DFT (r2SCAN) gives Ga impurity in strained Si(001) under Al (ε = +0.5%, Δμ_Al = −0.4 eV) a surface energy σ of 1.41 J m-2, a critical Δμ for surface clearing of -0.458 eV, a chemical-potential margin to the nearest phase boundary of 0.058 eV and a segregation energy (E_segr) of -1.35 eV.